Calculated properties

monoclinic β-MoO3, free holes / r2SCAN + spin-orbit coupling / highest power factor over relaxation time (300 K): 30 ×10¹⁰ W/(m K² s) / highest power factor over relaxation time (600 K): 51 ×10¹⁰ W/(m K² s) / highest power factor over relaxation time (900 K): 62 ×10¹⁰ W/(m K² s)
HfO2 (Pbca), for T = 600 K / r²SCAN / median free path (heat carriers): 16 nm / median speed (heat carriers): 2.9 km/s / median lifetime (heat carriers): 5.2 ps
MgNi2O3 (P-3m1) / r2SCAN+U / highest phonon frequency: 667 cm-1 / highest longitudinal phonon frequency at gamma: 654 cm-1 / mean phonon frequency: 351 cm-1 / Debye temperature of the mean phonon frequency: 673 K / widest phonon gap: 0 cm-1 / zero point energy: 65.3 meV/atom
Zn2AlCr3S8 (R-3m) / r²SCAN / nearest neighbours (Zn–S): 2.33 Å / nearest neighbours (Al–S): 2.41 Å / nearest neighbours (Cr–S): 2.41 Å